First-principles data

PBEsol on HSE06 geometries gives a pair made of a Nb-on-Zr substitution and a F-on-O substitution in baddeleyite (ZrO2) (charge +1, spin 1/2, on the O site with 3 Zr at a mean 2.09 Å, about C1 symmetry, nucleus: Zr with 7 O at 2.05 to 2.26 Å, 3.4 Å from the atom with the most spin) (remark: hardly checked against measurements for such a metal; the isotropic part lacks core polarization) a Zr-91 spin-dipolar hyperfine constant A_dip (A∥ = A_iso + 2A_dip) of -0.64 MHz.